cubic perovskite BaO₃Ti, point defect V_Ba⁰, calculated in a cell of 40 atoms / LDA (remark: doubtful) / total magnetic moment per cell 0.420 μ_B / max. atomic spin moment m_s 0.018 μ_B
Cl₃Cr (space group P3₂12) / rev-vdW-DF2 / max. atomic spin moment m_s 2.842 μ_B [measured: ordered moment = 2.82 μB (for Cr, 4.2 K)]